First-principles data

Al₇GaN₈ in Cm, gallium-site beryllium, ordered phase of the alloy / DD-RSH-CAM / nearest-neighbour Be–N distance, charge state +1: 1.66 angstrom / magnitude of the Be displacement from its lattice site for defect charge +1: 0.53 angstrom